Simulation summary

We ran optB88-vdW on CaPdGa2Ge (I4mm) and found that its density of states within about 0.2 eV of the Fermi level is 0.346 states/eV per atom, its shear modulus (Hill average) is 20.17 GPa, its Young's modulus (Hill average) is 54.60 GPa, its elastic constant C11 is 81.56 GPa, its elastic constant C12 is 36.05 GPa and its elastic constant C13 is 61.43 GPa. When Ti3WAl4 (C2) is calculated with LDA, the density of states within about 0.2 eV of the Fermi level is 0.848 states/eV per atom. When Nb3Pd (Pm-3n) (fixed V3Pd cell) is calculated with r²SCAN, the density of states within about 0.2 eV of the Fermi level is 0.869 states/eV per atom. We ran optB88-vdW on Lu3SnC (Pm-3m) and found that its density of states within about 0.2 eV of the Fermi level is 0.408 states/eV per atom.